Computed values

Calculations on the O2RaSc2 (001) surface (space group I4/mmm) with r2SCAN+rVV10 yield an E_vac − E_F of 2.16 eV.

Calculations on the MgZr8 (061) surface (space group Cmcm) with PBEsol yield an E_vac − E_F of 3.90 eV.

Calculations on the Co2Nb4PdSe12 (40-1) surface (space group C2/m) (ISPIN = 1) with r2SCAN+rVV10 yield an E_vac − E_F of 5.45 eV.

With r2SCAN, we obtain for the HfMoTc (011) surface (space group Imma) an E_vac − E_F of 3.17 eV.

Calculations on the α-hafnium (21-30) surface with r2SCAN yield an E_vac − E_F of 3.36 eV. As measured, Hf (P63/mmc) has a work function of 3.9 eV (commercially pure, 0.2-3% Zr).

With r2SCAN, we obtain for the (001) surface of Sc3PtGe3 (space group C2/m) an E_vac − E_F of 4.42 eV.

Calculations on the Se2Tb3 (01-18) surface (space group R-3m) with r2SCAN+rVV10 yield an E_vac − E_F of 2.84 eV.

With r2SCAN+rVV10, we obtain for the Co2Ir (021) surface (space group Cmcm) (ISPIN = 1) an E_vac − E_F of 4.88 eV.

Calculations on the Ni3Ti2Zn (10-11) surface (space group P6_3/mmc) with r2SCAN yield an E_vac − E_F of 3.72 eV.

With r2SCAN, we obtain for the Pt3Ta (201) surface (space group P2_1/m) an E_vac − E_F of 5.08 eV.

With r2SCAN, we obtain for the AlHf3 (20-21) surface (space group P6_3/mmc) an E_vac − E_F of 4.03 eV.

With r2SCAN, we obtain for the B3Ni5 (010) surface (space group Cmcm) (ISPIN = 1) an E_vac − E_F of 5.06 eV.

Calculations on the (20-1) surface of Mn2NbS6 (space group C2/m) with r2SCAN+rVV10 yield an E_vac − E_F of 5.54 eV.

Calculations on the Mo4Nb2W3 (11-20) surface (space group P-3m1) with r2SCAN yield an E_vac − E_F of 4.58 eV.

Calculations on the GePt5 (011) surface (space group C2/m) with r2SCAN yield an E_vac − E_F of 5.29 eV.

Calculations on the FeSbTe (11-1) surface (space group P2_1/c) with r2SCAN yield an E_vac − E_F of 4.75 eV.

Calculations on the Co3Mn4 (14-50) surface (space group R-3) with r2SCAN yield an E_vac − E_F of 4.48 eV.

Calculations on the RuSn (221) surface (space group Pm-3m) with r2SCAN yield an E_vac − E_F of 4.53 eV.

With r2SCAN, we obtain for the (010) surface of Zr6C2O (space group Pnnm) an E_vac − E_F of 2.97 eV.

With r2SCAN, we obtain for the Pt3Sn2 (100) surface (space group Pnma) an E_vac − E_F of 4.55 eV.

Calculations on the Ga3IrMg2 (10-10) surface (space group P6_3/mmc) with r2SCAN yield an E_vac − E_F of 3.84 eV.

Calculations on the RaS3Ta (21-30) surface (space group P6_3/mmc) with r2SCAN+rVV10 yield an E_vac − E_F of 3.49 eV.

With PBEsol, we obtain for the (001) surface of TbTa2Os2 (space group I4/mmm) an E_vac − E_F of 3.50 eV.

Calculations on the InPd4Sb (111) surface (space group Pnma) with r2SCAN yield an E_vac − E_F of 4.55 eV.

Calculations on the iridium dioxide (210) surface (space group P4_2/mnm) with r2SCAN yield an E_vac − E_F of 5.73 eV.

Calculations on the Ga2La3Ni2 (210) surface (space group Pbcm) (ISPIN = 1) with r2SCAN yield an E_vac − E_F of 2.87 eV.

Calculations on the GaPt3 (102) surface (space group P4/mbm) with r2SCAN yield an E_vac − E_F of 4.99 eV.

Calculations on the Cu4Ge (121) surface (space group I4/m) with r2SCAN yield an E_vac − E_F of 4.85 eV.

With r2SCAN, we obtain for the Pd5Te6 (131) surface (space group C2/m) an E_vac − E_F of 4.81 eV.

Calculations on the PdRb6Si2 (0001) surface (space group R-3m) with r2SCAN yield an E_vac − E_F of 1.98 eV.

With r2SCAN, we obtain for the (131) surface of DyNiGe2 (space group Cmcm) (no spin) an E_vac − E_F of 4.14 eV.

With RPBE, we obtain for the Ge2Pd3 (110) surface (space group Cmcm) an E_vac − E_F of 4.41 eV.